Computed values

1. Ag3Au5Al6 in #38: DFT-r2SCAN formation energy -0.26 eV/atom
2. Sn5SSe4 in I4/mmm, (100) surface, 8.4 Å film: TM electron affinity 3.82 eV
3. Pb2As3O6Br in #11, point defect Cl_Br, 1 in 4: DFT-HSE06 computed widest gap near the Fermi level 4.477 eV, computed gap between filled and empty levels 4.477 eV
4. Ba3NiO5 in #140, point defect S_O (next to 6 Ba), 1 in 20: DFT-PBEsol density of states within about 0.4 eV of the Fermi level 0.611 states/eV per atom, spin polarisation near the Fermi level -20.16 %, net spin moment of the cell 15.84 μB, largest spin moment on one atom 1.860 μB
5. Fe2Pt3(100) surface in #43, 9.2 Å film: DFT-PBEsol net magnetic moment 1.43 μB/atom
6. Ga5AlAs5Sb in Pm, neutral F interstitial, 24-atom cell, from the pure elements: rSCAN (remark: doubtful: it includes the strain energy of another functional's geometry) formation energy -2.58 eV
7. Ba2Ir3O9 in #197, point defect H_O (site 2 of 2), 1 in 18: DFT-PBEsol density of states within about 0.4 eV of the Fermi level 0.481 states/eV per atom
8. NaSrBi(10-10) surface in #189, 21.6 Å film: sX-LDA computed band gap 0.35 eV
9. La2PAs in P4/mmm, (110) surface, 9.1 Å film: DFT-r2SCAN surface energy 0.65 J/m2
10. ZrIr2 in I41/amd, Nb substituting for Zr, 1 in 8: DFT-HSE06 substitution energy 0.49 eV
11. Pt6CuIn in #123, neutral point defect V_Pt (next to 4 Cu and 8 Pt), 32-atom cell, from the pure elements: DFT-HSE06 (remark: doubtful: it includes the strain energy of another functional's geometry) formation energy 1.87 eV
12. MgScHf in #129: WC (remark: doubtful: it includes the strain energy of another functional's geometry) formation energy -0.02 eV/atom
13. Ca3Pd2Ag in P4/mmm, (110) surface, 10.0 Å film: BEEF-vdW work function 3.09 eV
14. Ti6RuAlC4 in #187, neutral point defect Ru_Ti (site 1 of 3), 48-atom cell, from the pure elements: DFT-PBEsol formation energy 1.08 eV
15. La2Au4Ga3Si in #21, point defect In_Au (site 1 of 3), 1 in 12: HISS density of states within about 0.4 eV of the Fermi level 0.343 states/eV per atom
16. CaAgPb2 in P4/nmm: PET-OMat-S (machine-learned potential) volume 27.3 Å³/atom
17. CuAl6 in #12: EAM (force field) volume 16.0 Å³/atom
18. CaMgSb in I4/mmm, (100) surface, 6.6 Å film: MS-PBEl (remark: doubtful: it includes the strain energy of another functional's geometry) surface energy 0.80 J/m2
19. InGa3P3As in #160, point defect Sb_As, 1 in 4: DFT-HSE06 computed widest gap near the Fermi level 0.673 eV, computed gap between filled and empty levels 0.673 eV
20. HfTiV2O8, (100)-oriented film, about 10 Å thick (on the ordered crystal's own axes), with S for the outermost O: DFT-PBEsol net magnetic moment 0.21 μB/atom
21. Nb8N in #136, point defect Ti_Nb (14-fold site), 1 in 32: DFT-r2SCAN lattice constant a 9.602 Å, lattice constant c 3.254 Å, mean distance from the doped site to its nearest neighbour 2.002 Å, change in volume per atom -0.304 %
22. Y5NiPb3 in P63/mcm, Au substituting for Ni, 1 in 4: optB86b-vdW (remark: doubtful: it includes the strain energy of another functional's geometry) substitution energy -0.73 eV
23. Pb3Sn2SeTe4(110) surface in #139, 12.6 Å film: DFT-r2SCAN computed smallest direct gap 0.738 eV
24. HfPdSb in #62: BLYP density of states within about 0.4 eV of the Fermi level 0.431 states/eV per atom